Cd4Hg2SeTe5 (P3m1), -2.4% biaxial strain in the (0001) plane by GGA-PBEsol => average volume per atom 32.4 Å³/atom